First-principles data

compound; symmetry; theory; result
trigonal In3GaS4; P3m1; GW (G₀W₀@PBE); computed smallest direct gap 1.522 eV
tetragonal PbHgS2; I4/mcm; r²SCAN+rVV10; volume 23 Å³ per atom